- Bi7RhSb24Se48 in Cm, #8: r²SCAN+rVV10 shear modulus 10 GPa, elastic modulus (E) 26 GPa
- Ti4TaAl3 in P4/mmm: r2SCAN shear modulus 54 GPa, elastic modulus (E) 142 GPa
- EuErTe2 in R-3m, #166: r²SCAN+rVV10 shear modulus 32 GPa, elastic modulus (E) 81 GPa
- NbSe4 in P4/mcc, #124: r²SCAN+rVV10 shear modulus 42 GPa, elastic modulus (E) 102 GPa